DFT results

ordered Hf₀.₅Zr₀.₅O₂ (P-1, triclinic), N in an interstitial position, ordered structure, atoms exchanged with the bulk elements
functional: r2SCAN with HSE06 band edges
remark: a lower state may be missing; not checked against measurements
formation energy with Fermi level in mid gap: 4.32 eV
most stable charge with Fermi level in mid gap: -1 e

monoclinic ZrO₂ (P2₁/c, monoclinic), Na in an interstitial position, each chemical potential set to the energy per atom of the pure element
functional: r2SCAN with HSE06 band edges
remark: a lower state may be missing; not checked against measurements
formation energy with Fermi level in mid gap: 0.67 eV
most stable charge with Fermi level in mid gap: 1 e

monoclinic As₂Te₃, As-site Sb, at the 4i position with 3 Te nearest neighbours, average bond length 2.67 Å, with elemental reservoirs
functional: r2SCAN+rVV10 with HSE06 band edges
remark: not checked against measurements
formation energy with Fermi level in mid gap: -0.31 eV
most stable charge with Fermi level in mid gap: 0.00 e

β-Ga2O3 (C2/m), C on O's site, on the 4i site with 3 Ga neighbours at a mean 1.87 Å, with the pure elements as reservoirs
functional: r2SCAN with HSE06 band edges
remark: not checked against measurements
formation energy with Fermi level in mid gap: 6.87 eV
most stable charge with Fermi level in mid gap: 0.00 e

ZnInGaO4 (R3m), Ir on Zn's site, with the pure elements as reservoirs
functional: r2SCAN with HSE06 band edges
remark: not checked against measurements
formation energy with Fermi level in mid gap: 3.12 eV
most stable charge with Fermi level in mid gap: 2 e

w-AlN, Al-site Si, each chemical potential set to the energy per atom of the pure element
functional: HSE06
remark: not checked against measurements
formation energy with Fermi level in mid gap: 0.67 eV
most stable charge with Fermi level in mid gap: 1 e
formation energy with Fermi level at valence band top (charge +1): -2.12 eV

CaF₂ (Fm-3m, cubic), Ca-site B, each chemical potential set to the energy per atom of the pure element
functional: HSE06
remark: not checked against measurements
formation energy with Fermi level in mid gap: 5.03 eV
most stable charge with Fermi level in mid gap: 1 e
formation energy with Fermi level at valence band top (charge +1): 0.31 eV
formation energy with Fermi level at valence band top (charge -1): 15.05 eV
formation energy with Fermi level at valence band top (charge -2): 23.46 eV
formation energy with Fermi level at valence band top (charge -3): 32.79 eV

c-BN, B-site Sn, each chemical potential set to the energy per atom of the pure element
functional: HSE06
remark: a lower state may be missing; not checked against measurements
formation energy with Fermi level in mid gap: 10.86 eV
most stable charge with Fermi level in mid gap: 1 e
formation energy with Fermi level at valence band top (charge +1): 7.96 eV

ordered GeSe₀.₇₅S₀.₂₅ (P-1, triclinic), Al in an interstitial position, ordered structure, atoms exchanged with the bulk elements
functional: rev-vdW-DF2 with HSE06 band edges
remark: a lower state may be missing; not checked against measurements
formation energy with Fermi level in mid gap: 0.69 eV
most stable charge with Fermi level in mid gap: 1 e

alpha-Si₃N₄, H in an interstitial position, each chemical potential set to the energy per atom of the pure element
functional: rev-vdW-DF2 with HSE06 band edges
remark: a lower state may be missing; not checked against measurements
formation energy with Fermi level in mid gap: 1.15 eV
most stable charge with Fermi level in mid gap: 1 e

zincblende SiC, C-site N, each chemical potential set to the energy per atom of the pure element
functional: rev-vdW-DF2 with HSE06 band edges
remark: not checked against measurements
formation energy with Fermi level in mid gap: -1.76 eV
most stable charge with Fermi level in mid gap: 1 e

MgAl₂O₄ spinel, As in an interstitial position, each chemical potential set to the energy per atom of the pure element
functional: r2SCAN with HSE06 band edges
remark: a lower state may be missing; not checked against measurements
formation energy with Fermi level in mid gap: 8.54 eV
most stable charge with Fermi level in mid gap: 2 e

zincblende CdS (F-43m, cubic), Cd-site Sn, each chemical potential set to the energy per atom of the pure element
functional: HSE06
remark: not checked against measurements
formation energy with Fermi level in mid gap: 0.79 eV
most stable charge with Fermi level in mid gap: 2 e
formation energy with Fermi level at valence band top (charge +2): -1.32 eV
formation energy with Fermi level at valence band top (charge +1): 0.15 eV
formation energy with Fermi level at valence band top (charge 0): 1.69 eV

2H-WSe₂ (P6₃/mmc, hexagonal), F in an interstitial position, each chemical potential set to the energy per atom of the pure element
functional: HSE06
remark: a lower state may be missing; not checked against measurements
formation energy with Fermi level in mid gap: -1.08 eV
most stable charge with Fermi level in mid gap: -1 e
formation energy with Fermi level at valence band top (charge -1): -0.32 eV

HfO2 (Pca21), interstitial Ag, with the pure elements as reservoirs
functional: r2SCAN with HSE06 band edges
remark: a lower state may be missing; not checked against measurements
formation energy with Fermi level in mid gap: 6.18 eV
most stable charge with Fermi level in mid gap: 1 e

As₂Se₃ (C2/m, monoclinic), As-site Sn, at the 4i position with 6 Se nearest neighbours, average bond length 2.68 Å, with elemental reservoirs
functional: r2SCAN+rVV10 with HSE06 band edges
remark: not checked against measurements
formation energy with Fermi level in mid gap: -0.65 eV
most stable charge with Fermi level in mid gap: 1 e